Simulation summary

Within phonons alone in r2SCAN, at 300 K, orthorhombic Zr3O (Cmmm) is found to have a r2SCAN electron mean free path at 300 K of 7.3 nm.